First-principles data

Q: What does r²SCAN give for orthorhombic WTi3CN (space group Imm2)?
A: The total EPC strength λ is 0.377 and the electron MFP at 300 K is 4.771 nm.